DFT results

* Ag2ThAu2Se4 (#12): r2SCAN mean distance from the Ag site to its 11 nearest neighbours 3.232 Å